We ran r²SCAN on Y2B3C (Imm2) and found that its density of states within about 0.2 eV of the Fermi level is 0.222 states/eV per atom.
We ran DFT-LDA on PdAu (P3m1) and found that its density of states within about 0.2 eV of the Fermi level is 1.017 states/eV per atom and its mean Fermi velocity is 3.329 10⁵ m/s.
When NbZrN2 (Pmma) is calculated with GGA-PBEsol, the density of states within about 0.2 eV of the Fermi level is 0.435 states/eV per atom, the shear modulus (Hill average) is 164.3 GPa, the Young's modulus (Hill average) is 416.2 GPa, the Poisson's ratio (Hill average) is 0.267, the longitudinal speed of sound in a polycrystal is 8.062 km/s and the transverse speed of sound in a polycrystal is 4.546 km/s.
When ZnPtScMg (F-43m) is calculated with DFT-LDA, the density of states within about 0.2 eV of the Fermi level is 0.519 states/eV per atom, the mean Fermi velocity is 6.115 10⁵ m/s, the shear modulus (Hill average) is 44.19 GPa, the Young's modulus (Hill average) is 117.7 GPa, the elastic constant C11 is 144.6 GPa and the elastic constant C12 is 102.5 GPa.
We ran r²SCAN on Cu3Pd (I4/mmm) and found that its density of states within about 0.2 eV of the Fermi level is 0.315 states/eV per atom, its mean Fermi velocity is 8.348 10⁵ m/s, its Drude plasma energy (mean over directions) is 7.251 eV, its Drude plasma energy (in the basal plane) is 7.032 eV, its Drude plasma energy (along c) is 7.671 eV and its resistivity times mean free path, ρλ (mean over directions) is 8.736 10⁻¹⁶ Ω m².
When Al2GaN2As (Cm) is calculated with r²SCAN, the density of states within about 0.2 eV of the Fermi level is 0.030 states/eV per atom.
When rutile VO2 (P42/mnm) (+0.75% biaxial strain in the (110) plane) is calculated with rev-vdW-DF2, the density of states within about 0.2 eV of the Fermi level is 0.538 states/eV per atom, the spin polarisation near the Fermi level is 93.28 % and the largest spin moment on one atom is 1.051 μB.
When Sn3SiGe4 (Cm) (at p = 1 GPa) is calculated with HSE, the density of states within about 0.2 eV of the Fermi level is 0.036 states/eV per atom.
When NiAs-type TiSe (P6_3/mmc) (under biaxial strain of +2% in the (11-20) plane, other dimensions fixed) is calculated with rVV10, the density of states within about 0.2 eV of the Fermi level is 0.712 states/eV per atom, the energy relative to the unstrained cell is 11.03 meV/atom and the mean in-plane stress, positive in tension is 4.804 GPa.
We ran optB88-vdW on WV4Zr (F-43m) (at p = 3 GPa) and found that its density of states within about 0.2 eV of the Fermi level is 1.419 states/eV per atom.
We ran WC on CaCo3B2 (P6/mmm) and found that its density of states within about 0.2 eV of the Fermi level is 0.361 states/eV per atom.
When Ga3BiS2Te4 (R3m) is calculated with DFT-LDA, the density of states within about 0.2 eV of the Fermi level is 0.316 states/eV per atom.